Computed values

At the DFT (PBEsol) level, Mn$_2$TiS$_4$ (Cm, #8) shows a ΔE$_f$ of -0.98 eV atom⁻¹.